First-principles data

α-cristobalite SiO2(101) with 4.9 single silanols per nm², reaction O-Si(SiCl3)Cl2* + H2O2 → O-Si(SiCl3)Cl(OOH)* + HCl (co-reactant's ligand exchange; following O-H* + Si2Cl6 → O-Si(SiCl3)Cl2* + HCl; the grafted Si is bonded to one O of the surface; SiCl3 = trichlorosilyl), 1.63 nm² cell / transition-state theory on r²SCAN+rVV10 (remark: this method missed its lab check on barriers) / log10 of the number of barrier crossings per second per free site from the gas at 1 Torr and 100 °C -1.4 / log10 of the number of barrier crossings per second per free site from the gas at 1 Torr and 200 °C -1.0 / log10 of the number of barrier crossings per second per free site from the gas at 1 Torr and 300 °C -0.7 / log10 of the number of barrier crossings per second per free site from the gas at 1 Torr and 400 °C -0.5 / log10 k for the surface reaction of the adsorbed reactant (k in s⁻¹, 100 °C) 1.2 / log10 k for the surface reaction of the adsorbed reactant (k in s⁻¹, 200 °C) 3.4